DFT results

Calculations on KLiTa2O6 (R3, #146) with optB88-vdW (remark: doubtful: it includes the strain energy of another functional's geometry) yield a formation energy of -3.00 eV/atom. With GGA-PBEsol, we obtain for Mn6PtNiN2 (P4/mmm, #123) a formation energy of -0.26 eV/atom. Calculations on cubic perovskite BiAlO3 (relaxed from Pm-3m) with MACE-MPA-0 (machine-learned potential) yield a formation energy of -2.16 eV/atom. Calculations on TaNbTe5 (Pm) with GGA-PBE yield a formation energy of -0.02 eV/atom. Calculations on ScInN2 (R-3m, #166) with DFT-LDA (remark: doubtful: it includes the strain energy of another functional's geometry) yield a formation energy of -1.16 eV/atom. With PET-OMAD-S (machine-learned potential), we obtain for Bi3Sb2Te5 (R-3m, #166) a formation energy of -0.07 eV/atom. With r²SCAN, we obtain for a sheet of In2Te2S (remark: doubtful: it includes the strain energy of another functional's geometry) a formation energy of -0.39 eV/atom. With GGA-PBEsol, we obtain for Cu6InBi (Pmm2, #25) (remark: doubtful: it includes the strain energy of another functional's geometry) a formation energy of 0.09 eV/atom.